Simulation summary

An O atom (bonded to 4 Zn; 3.52 Å from the defect) at interstitial H (charge +1; as a hydroxyl; nearest metals Zn at 2.3 Å, Ga at 2.4 Å, Zn at 2.8 Å, In at 3.0 Å and Ga at 3.1 Å) in InGaZnO4 (amorphous) was studied in HSE06 on r2SCAN geometries (remark: such values missed their lab check; a learned potential made the glass; the structure isn't a minimum in HSE06; includes a lasting rearrangement of the glass), where its ¹⁷O quadrupole coupling constant (C_Q) equals 3.15 MHz.